Computed values

According to OFR2, cadmium lanthanum oxide (CdLa3O) in No. 221 (uniaxial [110] strain of -1%) (remark: doubtful) has a density of states within about 0.2 eV of the Fermi energy of 0.651 states/eV per atom.